{"formula": "Nb2CuGa", "sg": "P4/mmm", "xc": "r2SCAN meta-GGA", "ΔH_f [eV per atom]": -0.18}
{"formula": "Sr2VS4", "sg": "Pnma", "xc": "r2SCAN meta-GGA", "ΔH_f [eV per atom]": -1.78}
{"formula": "PbFePa₂O₈", "sg": "I-4", "xc": "r2SCAN meta-GGA", "ΔH_f [eV per atom]": -2.74}
{"formula": "PbSiSe₃", "sg": "C2/m", "xc": "r2SCAN+rVV10", "ΔH_f [eV per atom]": -0.55}
{"formula": "Ca₂Ni₄SbAs₃", "sg": "P-4m2", "xc": "r2SCAN meta-GGA", "ΔH_f [eV per atom]": -0.64}
{"formula": "HoPdSb", "sg": "F-43m", "xc": "r2SCAN meta-GGA", "ΔH_f [eV per atom]": -1.26}
{"formula": "YPdGa₅", "sg": "P4/mmm", "xc": "r2SCAN meta-GGA", "ΔH_f [eV per atom]": -0.53}
{"formula": "SiH₂", "sg": "P2₁/m", "xc": "r2SCAN+rVV10", "ΔH_f [eV per atom]": 0.05}
{"formula": "HgSn₂As₂", "sg": "R-3m", "xc": "r2SCAN+rVV10", "ΔH_f [eV per atom]": 0.02}
{"formula": "Y₄GaN₃", "sg": "P6₃/mmc", "xc": "r2SCAN meta-GGA", "ΔH_f [eV per atom]": -1.58}
{"formula": "RbBeInF₆", "sg": "P2₁/m", "xc": "r2SCAN meta-GGA", "ΔH_f [eV per atom]": -3.14}
{"formula": "Ba2Mg4ZnIn3", "sg": "P-4m2", "xc": "r2SCAN meta-GGA", "ΔH_f [eV per atom]": -0.30}
{"formula": "CoAu2InO6", "sg": "C2/c", "xc": "r2SCAN+U", "ΔH_f [eV per atom]": -0.85}
{"formula": "ordered YTe₀.₂S₀.₈", "sg": "C2/m", "xc": "r2SCAN meta-GGA", "ΔH_f [eV per atom]": -2.08}
{"formula": "C6H5Ag2ClO5S", "sg": "P21/c", "xc": "r2SCAN+rVV10", "ΔH_f [eV per atom]": -0.46}
{"formula": "WFe₄Ni", "sg": "F-43m", "xc": "r2SCAN meta-GGA", "ΔH_f [eV per atom]": 0.20}
{"formula": "type-II clathrate RbNa₂Ge₁₇", "xc": "r2SCAN meta-GGA", "ΔH_f [eV per atom]": -0.06}
{"formula": "Li₂YAlGe₂", "sg": "Pmc2₁", "xc": "r2SCAN meta-GGA", "ΔH_f [eV per atom]": -0.59}
{"formula": "Ti₂Pd₆Pt", "sg": "C2/m", "xc": "r2SCAN meta-GGA", "ΔH_f [eV per atom]": -0.59}
{"formula": "SrAl₂H₂", "sg": "P-3m1", "xc": "r2SCAN meta-GGA", "ΔH_f [eV per atom]": -0.37}
{"formula": "KTlPbSe2", "sg": "C2/m", "xc": "r2SCAN+rVV10", "ΔH_f [eV per atom]": -0.74}
{"formula": "Sr₃Zn₂Si₂", "sg": "C2/m", "xc": "r2SCAN meta-GGA", "ΔH_f [eV per atom]": -0.38}
{"formula": "Ho3NiGe2", "sg": "Pnma", "xc": "r2SCAN meta-GGA", "ΔH_f [eV per atom]": -0.90}
{"formula": "Mg₆CrVO₈", "sg": "P4/mmm", "xc": "r2SCAN+U", "ΔH_f [eV per atom]": -2.73}
{"formula": "Pb₂PuI₆", "sg": "C2/m", "xc": "r2SCAN+rVV10", "ΔH_f [eV per atom]": -0.94}
{"formula": "NaLi2NpCl6", "sg": "R3", "xc": "r2SCAN meta-GGA", "ΔH_f [eV per atom]": -2.21}
{"formula": "Zr₃NbAl₁₂", "sg": "P4mm", "xc": "r2SCAN meta-GGA", "ΔH_f [eV per atom]": -0.49}
{"formula": "LiSr₃TcO₆", "sg": "R-3c", "xc": "r2SCAN meta-GGA", "ΔH_f [eV per atom]": -2.58}
{"formula": "LiV₃Co₄Sb₄", "sg": "I-42m", "xc": "r2SCAN meta-GGA", "ΔH_f [eV per atom]": -0.31}
{"formula": "CoRh₂Zn", "sg": "Fm-3m", "xc": "r2SCAN meta-GGA", "ΔH_f [eV per atom]": -0.21}
{"formula": "GdAg₂FeO₄", "sg": "P-3m1", "xc": "r2SCAN+U", "ΔH_f [eV per atom]": -1.69}
{"formula": "Sc₄Rh₂CuIn", "sg": "R-3m", "xc": "r2SCAN meta-GGA", "ΔH_f [eV per atom]": -0.67}